Simulation summary

With DFT (r2SCAN), we obtain for CrMn2Co (Fm-3m) (remark: doubtful) a νH of 0.408.
Calculations on RbClF (I4/mmm) with hybrid DFT (HSE06) yield an atomic volume of 26 Å³ per atom.